DFT results

| Crystal | Case | Theory | Remark | Log10 of the uptake rate on Ru(0001) over that on HfO2 (150 °C) | Log10 of the uptake rate on Ru(0001) over that on HfO2 (250 °C) | Log10 of the uptake rate on Ru(0001) over that on HfO2 (350 °C) |
|---|---|---|---|---|---|---|
| Ru(0001) (clean) vs. a-HfO2 (6.7 OH nm⁻²) | initial uptake of tetrakis(tert-butoxo)hafnium after the inhibitor butanal (100 Pa; a full layer wherever it stays), precursor partial pressure 10 Pa | transition-state theory on rev-vdW-DF2//r2SCAN+rVV10 (no better than guessing on published processes) | this method missed its lab check on sticking probabilities; first steps on ideal surfaces, not a film's selectivity; one patch of a glass that a learned potential made; this approach missed its lab check on selectivity; uptake on HfO2 is rough; uptake on Ru(0001) may be too high | -19.5 | -17.6 | -16.0 |